Computed values

At the DD-RSH-CAM level, germanium-site arsenic in Ge₄SeS₃ (#2) (chemically ordered alloy, 2i lattice site, coordination shell of 2 S and 1 Se with mean radius 2.47 Å) shows a r_min(As–S), charge state q = +1 of 2.28 Å, an off-centre displacement of the As atom at charge +1 of 0.21 Å, a r_min(As–S), charge state q = -1 of 2.32 Å and an off-centre displacement of the As atom at charge -1 of 0.82 Å.